[r²SCAN] CaFe2N3 in Cmc21: calculated band gap = 0.00 eV
[G0W0 from HSE06] Cu2MnGeO4 in Pmn21, start: HSE06: HSE06+G0W0 band gap = 1.46 eV, smallest same-spin direct gap from G0W0 on top of HSE06 = 1.46 eV, energy separation between spin-up and spin-down conduction band minima from one-shot GW on HSE06 = 0.00 eV, valence band edge spin splitting (HSE06+G0W0) = 0.00 eV
[r²SCAN] MnTiN2 in P2/c: mass per unit volume = 5.42 g/cc, energy relative to the most stable decomposition products = 71 meV atom⁻¹, cohesive energy (E_coh) = 5.57 eV/atom, N(E_F) = 0.06 per eV per atom
[r²SCAN] BaGa2GeTe5 in P21: cell volume per atom = 34.9 Å3/atom